First-principles data

hexagonal MoWSe4 (No. 187), iron dopant on a molybdenum site (Fe_Mo), 1 out of 4 | PET-OMat-S+D3(BJ) (machine-learned potential) | substitution energy E_sub: 1.95 eV
cubic CoMnTi2 (No. 225), tungsten dopant on a titanium site (W_Ti), 1 out of 16 | rSCAN (remark: doubtful: it includes the strain energy of another functional's geometry) | substitution energy E_sub: 0.69 eV
tetragonal AlGa3Sb2As2 (No. 115), lead dopant on an aluminum site (Pb_Al), 1 out of 4 | PBEsol+D3(BJ) (remark: doubtful: it includes the strain energy of another functional's geometry) | substitution energy E_sub: 1.35 eV
tetragonal Pd2SrAs2 (No. 139), germanium dopant on an arsenic site (Ge_As), 1 out of 10 | PET-OMAD-S (machine-learned potential) | substitution energy E_sub: -0.03 eV
orthorhombic HgCd7Se6Te2 (No. 38), arsenic dopant on a selenium site (As_Se) (site 4 of 4), 1 out of 12 | PET-MAD-S 1.6 (machine-learned potential) | substitution energy E_sub: 1.74 eV
tetragonal ScMgKN2 (No. 115), antimony dopant on a magnesium site (Sb_Mg), 1 out of 8 | DFT (r2SCAN) (remark: doubtful: it includes the strain energy of another functional's geometry) | substitution energy E_sub: 3.46 eV
ScHf5 (P-62m), Ta substituting for Sc, 1 in 6 | DFT (PBEsol) | substitution energy E_sub: 0.67 eV
hexagonal AlCrNbC (No. 186), germanium dopant on a carbon site (Ge_C), 1 out of 8 | SevenNet-l3i5 (machine-learned potential) | substitution energy E_sub: 1.69 eV
rhombohedral ZnHgTe2 (No. 160), gallium dopant on a zinc site (Ga_Zn), 1 out of 7 | PET-MAD-S 1.6 (machine-learned potential) | substitution energy E_sub: 0.41 eV
beta-TaNO (P21/c), As substituting for O, 1 in 8 | PW91 (remark: doubtful: it includes the strain energy of another functional's geometry) | substitution energy E_sub: 8.47 eV
gray elemental selenium, phosphorus at a substitutional site (P_Se), 1 out of 27 | DFT (PBE) (remark: doubtful) | substitution energy E_sub: 0.52 eV
rhombohedral VTaC2 (No. 166), molybdenum dopant on a tantalum site (Mo_Ta), 1 out of 7 | DFT (r2SCAN) | substitution energy E_sub: 1.41 eV
trigonal In6SbAs2P3 (No. 157), tin dopant on an indium site (Sn_In) (next to 2 As, 1 P and 1 Sb), 1 out of 18 | DFT (PBE) (remark: doubtful) | substitution energy E_sub: 0.56 eV
hexagonal tungsten monocarbide (No. 187), phosphorus dopant on a carbon site (P_C), biaxial ε∥ = +0.5% on (0001), doping level 1/18 | DFT (PBE) | substitution energy E_sub: 0.92 eV
B1 scandium mononitride, gallium dopant on a scandium site (Ga_Sc), 1 out of 16 | SevenNet-0 (machine-learned potential) | substitution energy E_sub: 3.68 eV
cubic YGa3N4 (No. 215), zinc dopant on an yttrium site (Zn_Y), 1 out of 4 | DFT (PBEsol) | substitution energy E_sub: 3.36 eV
tetragonal sodium zinc antimonide (No. 129), gallium dopant on a zinc site (Ga_Zn), 1 out of 8 | DFT (r2SCAN) | substitution energy E_sub: 0.35 eV
TaNbP2 (Imm2), W substituting for Ta, 1 in 9 | DFT (PBE) (remark: doubtful: it includes the strain energy of another functional's geometry) | substitution energy E_sub: 0.97 eV
zinc blende gallium(III) nitride (No. 216), selenium dopant on a nitrogen site (Se_N), 1 out of 16 | r²SCAN+D3(BJ) (remark: doubtful: it includes the strain energy of another functional's geometry) | substitution energy E_sub: 3.08 eV
andalusite (Al2SiO5), tin dopant on an aluminum site (Sn_Al) (6-fold site), 1 out of 8 | MACE-MPA-0 (machine-learned potential) | substitution energy E_sub: 5.06 eV
Ge2Si (P-1), Sb substituting for Ge (site 3 of 4), 1 in 16 | LAK (remark: doubtful: it includes the strain energy of another functional's geometry) | substitution energy E_sub: 1.08 eV
rhombohedral GaInPAs (No. 160), sulfur dopant on a phosphorus site (S_P), 1 out of 7 | SevenNet-l3i5 (machine-learned potential) | substitution energy E_sub: -0.58 eV
orthorhombic ZnMgO2 (No. 59), fluorine dopant on an oxygen site (F_O) (next to 2 Mg and 4 Zn), biaxial ε∥ = -2% on (010), doping level 1/16 | DFT (PBEsol) | substitution energy E_sub: 1.40 eV
NbWMo (P3m1), Zr substituting for Nb, 1 in 9 | DFT (r2SCAN) | substitution energy E_sub: 0.59 eV